DFT results

compound & symmetry & functional & result \\
\hline
Ca2TiIr4Si3 & P-4m2, No. 115 & DFT-r2SCAN & Fermi-level density of states g(E_F) in the presence of SOC 0.45 per eV per atom; atomisation energy per atom including spin-orbit effects 5.80 eV/atom \\
NbRhIr2 & P4/mmm, No. 123 & DFT-r2SCAN & Fermi-level density of states g(E_F) in the presence of SOC 0.37 per eV per atom; atomisation energy per atom including spin-orbit effects 6.74 eV/atom \\
CaTcIrSi2 & I-4m2, No. 119 & DFT-r2SCAN & Fermi-level density of states g(E_F) in the presence of SOC 0.32 per eV per atom \\
La5FePb3 & P6_3/mcm, No. 193 & DFT-r2SCAN & Fermi-level density of states g(E_F) in the presence of SOC 0.48 per eV per atom \\
La7SbBr12 & R-3 & r2SCAN+rVV10 & Fermi-level density of states g(E_F) in the presence of SOC 0.37 per eV per atom \\
ZnIn2Bi & R3m, No. 160 & r2SCAN+rVV10 & Fermi-level density of states g(E_F) in the presence of SOC 0.38 per eV per atom \\
RhInSb & F-43m, No. 216 & DFT-r2SCAN & Fermi-level density of states g(E_F) in the presence of SOC 0.39 per eV per atom \\
MgIn4Sn5 & P4/mmm, No. 123 & DFT-r2SCAN & Fermi-level density of states g(E_F) in the presence of SOC 0.47 per eV per atom \\